Calculated properties

When an In atom (neighbours O at 2.07, 2.16, 2.26, 2.29 and 2.60 Å; nearest metal Zn at 2.97 Å; 1.76 Å from the defect) with the most spin in its sphere at an O vacancy (charge +1; the missing O was bonded to 2 In and 2 Zn; nearest metals In at 1.8 Å, Zn at 1.8 Å, Zn at 2.4 Å, In at 2.4 Å and Zn at 3.7 Å) in amorphous mixed oxide of indium, gallium and zinc in the atomic proportions 2:1:3 is calculated with LAK on r2SCAN geometries (remark: a learned potential made the glass; it may ionize in a larger cell; this form is never the stable one in HSE06), the net s spin on the atom (in its PAW sphere) is 0.117 electrons, the net p spin on the atom (in its PAW sphere) is 0.085 electrons and the net d spin on the atom (in its PAW sphere) is 0.003 electrons.

We ran HISS + transition-state theory with r2SCAN prefactors on H at an interstitial site in low-density amorphous InGaZnO4, ρ = 5.53 g cm⁻³ (S7 (168-atom structural model)) (remark: a learned potential made the glass; the activation energy is too high, to judge by measurements) and found that its activation energy of the defect's diffusivity (charge +1, 100 to 400 °C) is 1.34 eV and its log10 of the diffusivity's Arrhenius prefactor in cm²/s (charge +1, 100 to 400 °C) is -1.2.

When In-Ga-Zn-O in the amorphous phase, cation composition In:Ga:Zn = 1:1:2 is calculated with HISS (remark: a learned potential made the glass; larger cells give narrower gaps), the computed gap with tail states is 3.40 eV.

We ran transition-state theory on optB88-vdW//r2SCAN+rVV10 on the reaction Mo(NMe2)4 → C8H23MoN4* + H* (by C-H scission; Mo(NMe2)4 = tetrakis(dimethylamido)molybdenum) at a full inhibitor layer of acetylacetone (enol) (bound by Hacac → C5H7O2* + ½ H2; 3.3 per nm²), less one molecule per cell, on clean Mo(110) (A = 1.54 nm², P = 10 Pa) (remark: not checked against measurements; an unconfirmed saddle; with estimated vibrations) and found that its Arrhenius activation energy of the reaction from the adsorbed state (250 °C) is 0.90 eV, its log10 of the rate constant of the reaction from the adsorbed state in s⁻¹ (250 °C) is 0.7, its log10 of the reverse rate constant in s⁻¹ (250 °C) is 3.3 and its log10 of the reaction probability per collision (250 °C) is -8.2.

When ZrO2:Ge (Pca2₁, Ge on 6.25% of cation sites) ((001) film with εxx = εyy = -1% in the film plane, one quasirandom Zr30Ge2O64 supercell, monodomain, index 1 for the long axis, index 3 for the polarization direction relative to fluorite) is calculated with r2SCAN+rVV10, the clamped-ion piezoelectric constant e33 is 0.62 C/m², the internal-strain part of the piezoelectric constant e33 is -2.24 C/m² and the clamped-ion elastic constant C33 is 443 GPa.

We ran LAK on r2SCAN geometries on a Zn atom (bonded to 4 O; 2.79 Å from the defect) at interstitial H (charge -1; as H on metal; nearest metals Zn at 1.6 Å, Zn at 1.9 Å, Zn at 2.6 Å, Zn at 2.8 Å and Zn at 2.9 Å) in amorphous mixed oxide of indium, gallium and zinc in the atomic proportions 1:1:4 (remark: such values missed their lab check; a learned potential made the glass; usually not the lowest form at this charge; includes a lasting rearrangement of the glass; the sign means little, as η is near 1) and found that its quadrupole coupling C_Q of ⁶⁷Zn is -14.0 MHz.

When Ta(CH2)(CH3)2Cl2 adsorbed on the nitrogen-terminated (10-11) face of epsilon-phase TaN is calculated with r2SCAN+rVV10//rev-vdW-DF2 (remark: the same calculation in rev-vdW-DF2 missed its lab check), the formation energy (against Ta(s), CH4(g), HCl(g) and H2(g)) is -3.32 eV.

When a P-on-N substitution (P_N) in β-Si3N4 (space group #176) (N site in a shell of 3 Si, mean radius 1.73 Å, charge states +1 and 0 with net moments of 1 μB and 0 μB respectively, the 0 state being metastable) is calculated with DD-r2SCAN (remark: one charge is never the lowest (negative U); such values missed their lab check), the emission width at 0 K (electron capture at charge +1) is 0.63 eV and the emission width at 0 K (hole capture at charge 0) is 0.59 eV.

When a t-HfO2 (112) slab in vacuum (P42/nmc, 8 cation layers) (atomic oxygen chemisorbed as peroxide, 1 per side in each 36 Å² surface cell, axes of the 3.6 × 3.6 × 5.2 Å cell) is calculated with r2SCAN+rVV10 (remark: not checked against measurements), the mean bond length of O bound to 3 cations (at the face with the higher vacuum level) is 2.10 Å, the mean Bader charge of O bound to 3 cations (at the face with the higher vacuum level) is -1.30 e, the mean bond length of peroxide O bound to 1 cation (at the face with the higher vacuum level) is 1.99 Å and the mean Bader charge of peroxide O bound to 1 cation (at the face with the higher vacuum level) is -0.62 e.

We ran PBE0-D3(BJ)//ωB97X-D3(BJ) on the electron-induced dipolar dissociation of gaseous SOCl2 into Cl⁻ and SOCl⁺ (remark: not checked against measurements) and found that its thermochemical threshold energy at 0 K is 8.33 eV.

We ran r2SCAN-D4//ωB97X-D3(BJ) on the gas-phase EI fragmentation SiH(NCO) + e⁻ → [Si(NCO)]⁺ + H + 2e⁻ (remark: not checked against measurements) and found that its thermochemical threshold energy at 0 K is 10.05 eV.

When an N atom (in C2H7AlN; bonded to 2 H and Al; accepting an H bond from O) of the adsorbed product of the step O-AlEt2* + NH3 → O-AlEt(NH2)* + C2H6 (earlier: AlEt3 monomer binds at O-H and loses Et as C2H6) on α-cristobalite SiO2 (101) with silanol number αOH = 4.9 nm⁻² (single silanols) (adsorbed at an areal density of 0.61/nm²) is calculated with r2SCAN ΔSCF on r2SCAN+rVV10 geometries (remark: its lab check passed, but had no case like this; the product may have lower forms), the core-level N 1s binding energy (from the vacuum level of the adsorbate-free surface, calibrated to one measured line) is 403.89 eV.

When SiH3(NMe2) adsorbed on hydroxylated anatase TiO2(001), with 4.7 terminal OH per nm² (non-dissociative adsorption, θ = 0.78 nm⁻²) is calculated with rev-vdW-DF2//r2SCAN+rVV10 (remark: not checked against measurements; the real surface's reconstruction is left out), the adsorption energy (negative if bound) is -0.67 eV.

When an O atom (in O2Ru; bonded to Ru) of reacted RuO4 (split into O2Ru (on Ru) and 2 × O (on Ru)) on Ru(0001)-p(2×2)-O (θ = 1/4, hcp sites) (adsorbed at an areal density of 0.99/nm²) is calculated with RPBE ΔSCF on r2SCAN+rVV10 geometries (remark: its lab check passed, but had no case like this; other products may be lower), the core-level O 1s binding energy (from the Fermi level, calibrated to one measured line) is 529.54 eV.

We ran r2SCAN+rVV10 on wurtzite AlN doped with 50% Sc on the cation sites ((0001) growth plane, -2% biaxial strain, disorder represented by a single quasi-random Al24Sc24N48 supercell) and found that its mean Born effective charge of Al (perpendicular to c) is 2.69 e, its mean Born effective charge of Al (along c) is 2.81 e, its mean Born effective charge of Sc (perpendicular to c) is 3.04 e, its mean Born effective charge of Sc (along c) is 3.23 e, its mean Born effective charge of N (perpendicular to c) is -2.86 e and its mean Born effective charge of N (along c) is -3.02 e.

When a surface Si atom (bonded to 4 Si; 1.2 Å below the surface's top heavy atom; one of 8 alike) of H-terminated Si(100)-(2×1) (one H per dimer atom) is calculated with r2SCAN+rVV10, the shortest bond length Si-Si is 2.35 Å and the longest bond length Si-Si is 2.38 Å.

We ran r2SCAN with a full core hole on an O atom (neighbours In at 2.06 Å (which has 5 O), In at 2.08 Å (6 O), In at 2.13 Å (5 O)) in amorphous mixed oxide of indium, gallium and zinc in the atomic proportions 10:1:1 (quenched structure 1, no defects, broadening of 1 eV, energy axis shifted so the ZnO peak matches experiment) (remark: not checked against measurements; a learned potential made the glass) and found that its peak cross-section of the O K-edge absorption (1st of 3 peaks) is 1.18 Mb, its peak cross-section of the O K-edge absorption (2nd of 3 peaks) is 0.73 Mb and its peak cross-section of the O K-edge absorption (3rd of 3 peaks) is 0.50 Mb.

When the reaction O-H* + Hf(MeCp)2Me(OMe) → O-Hf(MeCp)2Me* + MeOH (Hf(MeCp)2Me(OMe) = methoxo(methyl)bis(methylcyclopentadienyl)hafnium) on a-Ta2O5 with an OH site density of 4.7 sites/nm² (A = 1.27 nm², P = 10 Pa) is calculated with transition-state theory on HSE06-D3(BJ)//r2SCAN+rVV10 (remark: r2SCAN+rVV10 missed its lab check on sticking probabilities; one patch of a glass that a learned potential made; the adsorbed molecule has a nearly broken bond; the slab has a lower form; with estimated vibrations), the log10 of the net rate per site in s⁻¹, ignoring competing reactions (150 °C) is 4.1, the log10 of the net rate per site in s⁻¹, ignoring competing reactions (250 °C) is 4.1, the log10 of the net rate per site in s⁻¹, ignoring competing reactions (350 °C) is 4.0 and the log10 of the net rate per site in s⁻¹, ignoring competing reactions (450 °C) is 3.9.

We ran rev-vdW-DF2 on SiIN(C(CH3)(NCH3))(CH3) adsorbed on Co/Si-terminated CoSi(100) (remark: this method missed its lab check; an adsorbate has partly split; close to its periodic image, so may depend on the cell's size) and found that its formation energy (against CH4(g), NH3(g), SiH4(g), HI(g) and H2(g)) is 0.85 eV.

We ran r2SCAN-D4/SMD//B3LYP-D4 with 12 explicit outer waters on the loss of H⁺ and 2 H2O from [VOCl2(OH)(H2O)2] to form [VO2Cl2]⁻ in water (remark: the same calculation in ωB97M-V/SMD missed its lab check; the method's mean absolute error on like measurements is 2.6 log units; a species may have a lower form) and found that its pKa at 25 °C is -1.3.

When disorder due to antisite defects in tetragonal Ru2Al3 (space group #139) (long-range order parameter S = 0.90, with 1 fully ordered and 0 fully disordered) is calculated with PBEsol, the root-mean-square displacement of the atoms from their lattice sites is 0.11 Å and the largest principal strain against the perfect crystal at equal volume (in any cell, uncertain by up to 2 points) is 1.3 %.

When the aqueous-phase deprotonation reaction [Fe(OH)(H2O)5]²⁺ → [Fe(OH)2(H2O)4]⁺ + H⁺ is calculated with r2SCAN-D4/SMD//B3LYP-D4 with 12 explicit outer waters (remark: the same calculation in ωB97M-V/SMD missed its lab check; the method's mean absolute error on like measurements is 2.6 log units), the pKa at 25 °C is 1.5.

We ran r²SCAN on wurtzite AlN doped with 16.7% Y on the cation sites ((0001) thin film, in-plane biaxial strain -2%, one Al40Y8N48 quasirandom supercell, homogeneous ferroelectric switching along the path through the planar h-BN-like configuration) (remark: not checked against measurements) and found that its switching barrier is 532.2 meV per formula unit and its energy of the reversed state relative to the start, with the dopants left in place is 7.2 meV per formula unit.

When the gas-phase O-loss channel [TaOBr2]⁺ → [TaBr2]⁺ + O is calculated with ωB97M-V//ωB97X-D3(BJ) (remark: not checked against measurements), the dissociation energy at 0 K is 7.08 eV.

When wurtzite AlN with Y on 8.33% of the cation sites, with the dopants filling whole columns along c (stress-free, Al44Y4N48 cell, lowest unconstrained path found for polarization reversal in 48 formula units) is calculated with r2SCAN+rVV10 (remark: not checked against measurements), the switching barrier is 82.9 meV per formula unit.

We ran HSE06 on the Cr interstitial (Cr_i) in triclinic ordered GeSe0.75S0.25 (space group #2) (atomically ordered alloy) (remark: a lower state may be missing; unreliable, as a larger cell changes the relaxation energy greatly; this method missed its lab check on levels) and found that its relaxation energy (electron capture at charge +2) is 0.19 eV.

We ran PBE0-D3(BJ) on the gas-phase reaction HfF3 → HfF2 + F (remark: not checked against measurements) and found that its reaction enthalpy at 298 K is 649.1 kJ/mol and its reaction entropy at 298 K and 1 bar is 128 J/(mol K).

We ran r2SCAN with HSE06 band edges on the Mo interstitial (Mo_i) in tetragonal ZrO2 (space group #137) (remark: a lower state may be missing; an unsure finite-size correction) and found that its zero phonon line (electron capture at charge +3) is 3.06 eV, its relaxation energy (electron capture at charge +3) is 0.75 eV, its mean phonon energy (electron capture at charge +3) is 61 meV, its lower bound on the Huang Rhys factor (electron capture at charge +3) is 12.2, its classical barrier to nonradiative capture (electron capture at charge +3) is 1.77 eV and its emission width at 300 K (electron capture at charge +3) is 0.56 eV.

When an O atom (bonded to 1 In and 2 Ga; 3.86 Å from the defect) at interstitial H (charge -1; as H on metal; nearest metals Ga at 1.6 Å, Ga at 2.5 Å, In at 2.7 Å, Ga at 2.9 Å and Ga at 3.4 Å) in amorphous mixed oxide of indium, gallium and zinc in the atomic proportions 1:4:1 is calculated with HSE06 on r2SCAN geometries (remark: such values missed their lab check; a learned potential made the glass; usually not the lowest form at this charge), the quadrupole coupling C_Q of ¹⁷O is 6.59 MHz.

When dissociative electron attachment to gas-phase ZnClBr yielding ZnBr⁻ + Cl is calculated with r2SCAN-D4//ωB97X-D3(BJ) (remark: not checked against measurements), the thermochemical threshold energy at 0 K is 2.21 eV.

When an O atom (bonded to 2 In and 2 Zn at 1.93 to 2.29 Å) in amorphous mixed oxide of indium, gallium and zinc in the atomic proportions 4:1:1 (pristine structure from quench run 1) is calculated with HSE06 on r2SCAN geometries (remark: such values missed their lab check; a learned potential made the glass), the quadrupole coupling C_Q of ¹⁷O is -2.20 MHz.

When a Zn atom (bonded to 4 O; 2.47 Å from the defect) at interstitial H (charge +1; as a hydroxyl; nearest metals Zn at 2.5 Å, Zn at 2.5 Å, In at 2.7 Å, Ga at 2.9 Å and Zn at 3.0 Å) in amorphous mixed oxide of indium, gallium and zinc in the atomic proportions 1:3:6 is calculated with HSE06 on r2SCAN geometries (remark: such values missed their lab check; a learned potential made the glass; the structure isn't a minimum in HSE06; the sign means little, as η is near 1), the quadrupole coupling C_Q of ⁶⁷Zn is -26.9 MHz.